Computed values

Sc3ZrGe2C2 [P3m1, trigonal], Ti on the Sc site (Ti_{Sc}) (site 1 of 3), substituted fraction x = 1/12 | optB88-vdW (remark: doubtful: it includes the strain energy of another functional's geometry) | energy of substitution -0.1 eV
dolomite-type SrMgC2O6, Ga on the C site (Ga_{C}), substituted fraction x = 1/8 | HSE06 hybrid DFT | calculated widest DOS gap near the Fermi level EF 5.699 eV | calculated gap between the highest occupied and lowest unoccupied levels 0.514 eV | net μ_spin per cell 1 μ_B | largest atomic spin magnetic moment 0.249 μ_B
mercury manganese oxide (HgMnO3) [R-3, rhombohedral], neutral antisite Mn on the Hg sublattice (Mn_{Hg}), simulation box of 30 atoms | r2SCAN meta-GGA | average outward displacement of the defect's nearest neighbors -0.131 Å | maximum host-atom displacement 0.167 Å
calcium iridium aluminum silicide (Ca3IrAl3Si2), (10-10)-cut slab, approximately 12 Å thick, indexed in the ordered unit cell, with Sr on the outermost Ca sites | DFT (PBEsol) | density of electronic states g(E) within roughly 0.2 eV on either side of the Fermi level 0.612 states/eV per atom
Y-Ag-Sn compound Y2AgSn [P4/mmm, tetragonal], Pt on the Ag site (Pt_{Ag}), 25% Pt substitution | rMS-RPBEl | density of electronic states g(E) within roughly 0.4 eV on either side of the Fermi level 0.681 states/eV per atom
antipolar orthorhombic hafnium oxide, (0 1 0) facet, slab thickness = 15.0 Å | WC | ionization potential 7.0 eV
Y3ScIn4 [P4/mmm] | HSE06 hybrid DFT | density of electronic states g(E) within roughly 0.4 eV on either side of the Fermi level 0.477 states/eV per atom
CaNi2Ga [P63/mmc] | HISS | calculated energy band gap 0.0 eV
InGa4P3As2 [Imm2, orthorhombic] | TASK | calculated energy band gap 2.1 eV
cesium mercury gallium selenide (CsHg2GaSe4) [I222, orthorhombic], (0 1 0) facet, slab thickness = 12.4 Å | DFT-LDA (remark: doubtful: it includes the strain energy of another functional's geometry) | surface formation energy 0.2 J m⁻²
Ca2MgPt4Al3 [P-4m2], Pb substituting for Mg, 1 in 4 | r2SCAN+SOC | energy of substitution 1.4 eV
SnSi7C2 [Cm, monoclinic], neutral Si vacancy (V_{Si}) (site 6 of 7), 30 atoms per supercell, pure elements as reference | PET-OMat-S (machine-learned potential) | defect formation enthalpy ΔHf 2.5 eV
La2Ni4InGa3 [P-4m2], neutral La interstitial, 30-atom cell | HISS | density of electronic states g(E) within roughly 0.4 eV on either side of the Fermi level 0.418 states/eV per atom
AgAuCuGa2 [Fmm2] | DFT-LDA (remark: doubtful: it includes the strain energy of another functional's geometry) | mixing enthalpy with respect to I4mm Ag2CuGa2 and I4mm Au2CuGa2 -21.41 meV per atom
La-Pt-Pd compound LaPt4Pd [P-6m2, hexagonal] | r2SCAN meta-GGA | cell parameter a 5.402 Å | unit-cell edge length c 4.409 Å
CdHg6Te7 [Cm], I substituting for Te (site 2 of 7), 1 in 21 | HSE06 hybrid DFT (remark: doubtful) | energy of substitution 0.3 eV
MoSi3C4 [Pmm2, orthorhombic] | MS-PBEl | density of electronic states g(E) within roughly 0.4 eV on either side of the Fermi level 0.280 states/eV per atom
magnesium copper oxide (MgCu6O8) [Fm-3m, cubic], neutral Cu vacancy (V_{Cu}), simulation box of 30 atoms | DFT-LDA | density of electronic states g(E) within roughly 0.4 eV on either side of the Fermi level 0.438 states/eV per atom
anticotunnite lithium oxide | HISS | calculated widest DOS gap near the Fermi level EF 8.765 eV | calculated gap between the highest occupied and lowest unoccupied levels 8.765 eV [experiment: Li2O (Fm-3m): band gap 8.0 eV (single crystal)]
W-Ru-Zn compound WRu2Zn [P4/mmm, tetragonal], (1 1 0) facet, slab thickness = 4.3 Å | r2SCAN meta-GGA | surface formation energy 2.4 J m⁻²
NiC4N2H8O4 [C2/m, monoclinic], Cl on the O site (Cl_{O}), substituted fraction x = 1/8 | r2SCAN+rVV10 | energy of substitution 3.1 eV
NiO2F [C2221, orthorhombic], (1 1 0) facet, slab thickness = 7.9 Å | DFT (PBEsol) | net spin moment 0.2 Bohr magnetons per atom
Sc-Ir-In compound ScIr2In [P4/mmm, tetragonal], Pd on the Ir site (Pd_{Ir}), substituted fraction x = 1/16 | r2SCAN meta-GGA | density of electronic states g(E) within roughly 0.4 eV on either side of the Fermi level 0.241 states/eV per atom
PbCdSe2 [P63mc], (10-10) surface, 11.0 Å film | r2SCAN meta-GGA | surface formation energy 0.2 J m⁻²